First-principles data

When FeGa2N3 (Cmc2_1, #36) is calculated with DFT-r2SCAN, the bulk modulus B_0 is 190 GPa. We ran DFT-r2SCAN on CsNaSnF6 (Pbcn, #60) and found that its bulk modulus B_0 is 27 GPa. We ran DFT-r2SCAN on Ac4Ge3 (I-43d) and found that its bulk modulus B_0 is 44 GPa. When Hf7GaO (P3m1, #156) is calculated with DFT-r2SCAN, the bulk modulus B_0 is 128 GPa. We ran r²SCAN+D4 on Pt3Se4 (R-3m) and found that its bulk modulus B_0 is 64 GPa. We ran DFT-r2SCAN on Co2NiB (Pnma, #62) and found that its bulk modulus B_0 is 235 GPa. When Ca2ZnSb2O8 (C2/m, #12) is calculated with r²SCAN+rVV10, the bulk modulus B_0 is 120 GPa. We ran DFT-r2SCAN on ThCN (C2/m) and found that its bulk modulus B_0 is 106 GPa. We ran r²SCAN+rVV10 on NaGaBiSb3 (Pnma, #62) and found that its bulk modulus B_0 is 27 GPa. We ran r²SCAN+rVV10 on BaAl2Si2 (Pnma, #62) and found that its bulk modulus B_0 is 64 GPa. When Ni2GaO4 (Pmma, #51) is calculated with DFT-r2SCAN, the bulk modulus B_0 is 208 GPa. When P2-NaCoO2 is calculated with r²SCAN+U, the bulk modulus B_0 is 158 GPa. We ran DFT-r2SCAN on CoNi4Be8 (I-42m, #121) and found that its bulk modulus B_0 is 167 GPa. We ran DFT-r2SCAN on TaReB4 (P-6m2, #187) and found that its bulk modulus B_0 is 304 GPa. When BaSr3OTe3 (P4/nmm, #129) is calculated with DFT-r2SCAN, the bulk modulus B_0 is 32 GPa. When Cs2NaIrF6 (Fm-3m) is calculated with DFT-r2SCAN, the bulk modulus B_0 is 44 GPa. We ran DFT-PBEsol on LaNiGe3 (I4mm) and found that its bulk modulus B_0 is 103 GPa. When MgZr3N4 (Pm-3m, #221) is calculated with DFT-r2SCAN, the bulk modulus B_0 is 245 GPa. We ran DFT-r2SCAN on Li3Ba2AgTe4 (Pmc2_1, #26) and found that its bulk modulus B_0 is 32 GPa. When NiFeF4 (Cmmm, #65) is calculated with r²SCAN+U, the bulk modulus B_0 is 119 GPa. We ran DFT-r2SCAN on Sc7B8O3 (P-3m1, #164) and found that its bulk modulus B_0 is 193 GPa. We ran r²SCAN+rVV10 on CaIn2Se2 (R-3m) and found that its bulk modulus B_0 is 40 GPa. We ran DFT-r2SCAN on CaFeCoB6 (Imm2, #44) and found that its bulk modulus B_0 is 207 GPa. We ran r²SCAN+rVV10 on Ga6Sn2GeSe9 (P31m, #157) and found that its bulk modulus B_0 is 26 GPa.